{"compound": "PFO* → PO* + F* on Rh(211)", "method": "harmonic transition-state theory on r2SCAN+rVV10//rev-vdW-DF2", "remark": "the same calculation in rev-vdW-DF2 missed its lab check on barriers; the slab's lower magnetic state isn't used", "log10 k_fwd (s⁻¹) at 200 °C": 5.1, "log10 k_fwd (s⁻¹) at 300 °C": 6.5, "log10 k_fwd (s⁻¹) at 400 °C": 7.5, "log10 of the reverse reaction rate per site in s⁻¹ at unit coverages and 300 °C": 2.4}
{"compound": "surface reaction (CH3)3CN* + O* ⟶ CH3C(CH2)(CH3)N* + OH* on the Mo(110) slab", "method": "harmonic transition-state theory on RPBE//rev-vdW-DF2", "lg(kf/s⁻¹) at 200 °C, site-normalised, unit coverages": -5.5, "lg(kf/s⁻¹) at 300 °C, site-normalised, unit coverages": -2.5, "lg(kf/s⁻¹) at 400 °C, site-normalised, unit coverages": -0.3, "log10 of the reverse reaction rate per site in s⁻¹ at unit coverages and 300 °C": 7.5}
{"compound": "bond-breaking step HCOOH* → COOH* + hydrogen adatom on ruthenium (0001) with a preadsorbed CO density of 9.8 nm⁻²", "system": "in-plane cell area 1.02 nm²", "method": "harmonic transition-state theory on RPBE//rev-vdW-DF2", "log10 k_fwd (s⁻¹) at 200 °C": -0.9, "log10 k_fwd (s⁻¹) at 300 °C": 1.4, "log10 k_fwd (s⁻¹) at 400 °C": 3.0, "log10 of the reverse reaction rate per site in s⁻¹ at unit coverages and 300 °C": 3.6}
{"compound": "C2H2* → CHC* + H* on Ir(111)", "method": "harmonic transition-state theory on optB88-vdW//rev-vdW-DF2", "remark": "the same calculation in rev-vdW-DF2 missed its lab check on barriers", "log10 k_fwd (s⁻¹) at 200 °C": -0.3, "log10 k_fwd (s⁻¹) at 300 °C": 2.2, "log10 k_fwd (s⁻¹) at 400 °C": 3.9, "log10 of the reverse reaction rate per site in s⁻¹ at unit coverages and 300 °C": 5.9, "log10 of the reactive sticking coefficient at 300 °C": 0.0}
{"compound": "OC(O)CC(O)CF2O* → CF2C(O)CC(O)O* + O* on Cu(111)", "method": "harmonic transition-state theory on RPBE//rev-vdW-DF2", "log10 k_fwd (s⁻¹) at 200 °C": -0.7, "log10 k_fwd (s⁻¹) at 300 °C": 1.7, "log10 k_fwd (s⁻¹) at 400 °C": 3.4, "log10 of the reverse reaction rate per site in s⁻¹ at unit coverages and 300 °C": 9.7}
{"compound": "AlBrI2_ads → AlBrI_ads + I_ads on aluminum-terminated Al3Ta(110)", "method": "harmonic transition-state theory on RPBE//rev-vdW-DF2", "log10 k_fwd (s⁻¹) at 200 °C": 9.6, "log10 k_fwd (s⁻¹) at 300 °C": 10.1, "log10 k_fwd (s⁻¹) at 400 °C": 10.4, "log10 of the reverse reaction rate per site in s⁻¹ at unit coverages and 300 °C": 11.1, "log10 of the reactive sticking coefficient at 300 °C": 0.0}
{"compound": "MoO2Cl* dissociation to MoOCl* and O* on the Mo/N termination of β-Mo2N(001)", "method": "harmonic transition-state theory on RPBE//rev-vdW-DF2", "log10 k_fwd (s⁻¹) at 200 °C": 2.4, "log10 k_fwd (s⁻¹) at 300 °C": 4.3, "log10 k_fwd (s⁻¹) at 400 °C": 5.6, "log10 of the reverse reaction rate per site in s⁻¹ at unit coverages and 300 °C": 7.5}
{"compound": "reaction Ni(tmeda)Cl2* → Ni(tmeda)Cl* + Cl* on Ni/Si-terminated NiSi(111)", "system": "tmeda: tetramethylethylenediamine", "method": "harmonic transition-state theory on RPBE//rev-vdW-DF2", "remark": "may be bound too weakly, as this method favours another spin; it probably has a faster way to split; further bonds break past the saddle", "log10 k_fwd (s⁻¹) at 200 °C": 12.0, "log10 k_fwd (s⁻¹) at 300 °C": 12.1, "log10 k_fwd (s⁻¹) at 400 °C": 12.2, "log10 of the reverse reaction rate per site in s⁻¹ at unit coverages and 300 °C": -2.6, "log10 of the reactive sticking coefficient at 300 °C": -1.1}
{"compound": "splitting of adsorbed SiC into C and Si adatoms on Al/Ir-terminated IrAl(110)", "method": "harmonic transition-state theory on RPBE//rev-vdW-DF2", "log10 k_fwd (s⁻¹) at 200 °C": 6.5, "log10 k_fwd (s⁻¹) at 300 °C": 7.6, "log10 k_fwd (s⁻¹) at 400 °C": 8.4, "log10 of the reverse reaction rate per site in s⁻¹ at unit coverages and 300 °C": 6.4}
{"compound": "step in which adsorbed NbCl5 and adsorbed SiI3 react to give adsorbed NbCl4 and adsorbed SiClI3 on Si-terminated NbSi2(10-12)", "method": "harmonic transition-state theory on r2SCAN+rVV10//rev-vdW-DF2", "remark": "the same calculation in rev-vdW-DF2 missed its lab check on barriers; a lower path, on which other bonds change too, may exist; further bonds break past the saddle", "lg(kf/s⁻¹) at 200 °C, site-normalised, unit coverages": 0.2, "lg(kf/s⁻¹) at 300 °C, site-normalised, unit coverages": 2.3, "lg(kf/s⁻¹) at 400 °C, site-normalised, unit coverages": 3.8, "log10 of the reverse reaction rate per site in s⁻¹ at unit coverages and 300 °C": 7.8}
{"compound": "loss of one O atom from adsorbed MoOCl to the surface, forming MoCl* and O*, on Si-terminated MoSi2(112) in the tetragonal phase", "method": "harmonic transition-state theory on r2SCAN+rVV10//rev-vdW-DF2", "remark": "the same calculation in rev-vdW-DF2 missed its lab check on barriers", "log10 k_fwd (s⁻¹) at 200 °C": 0.4, "log10 k_fwd (s⁻¹) at 300 °C": 2.6, "log10 k_fwd (s⁻¹) at 400 °C": 4.2, "log10 of the reverse reaction rate per site in s⁻¹ at unit coverages and 300 °C": 2.6}
{"compound": "the reaction cyclo[CH(CH2CH3)CH2CH2CH2CH2]* → cyclo[C(CH2CH3)CH2CH2CH2CH2]* + H* on Al/Ni-terminated NiAl(110)", "method": "harmonic transition-state theory on optB88-vdW//rev-vdW-DF2", "remark": "the same calculation in rev-vdW-DF2 missed its lab check on barriers; the barrier may be too low, as DFT didn't follow the whole path", "log10 k_fwd (s⁻¹) at 200 °C": -2.3, "log10 k_fwd (s⁻¹) at 300 °C": 0.2, "log10 k_fwd (s⁻¹) at 400 °C": 2.0, "log10 of the reverse reaction rate per site in s⁻¹ at unit coverages and 300 °C": 8.1, "log10 of the reactive sticking coefficient at 300 °C": -10.6}